With r²SCAN, we obtain for Hg replacing Cd at the coherent twin interface with (111) twin plane in cadmium(II) telluride (CdTe) (space group F4̄3m) (rotational twin, charge state 0) a QTAIM charge of Hg in the site adjacent to the fault plane of 0.21 e, a nearest-neighbor distance of Hg on the site nearest the fault plane of 2.85 angstrom, a Bader charge of Hg far from the fault of 0.20 e, a nearest-neighbor distance of Hg far from the fault of 2.848 angstrom and a defect relaxation volume away from the fault, in the bulk-like region of 0.5 Å³. Calculations on Hg substituting for Pd in amorphous Pd₇₈Cu₆Si₁₆ (averaged over sites) with r²SCAN (remark: a learned potential made the glass) yield a Hg Bader charge of 0.07 e, a Bader atomic volume of Hg of 17.7 Å³, a Hg magnetic moment of 0.0 μ_B and a d_min(Hg–X), X = any neighbouring atom of 2.64 angstrom.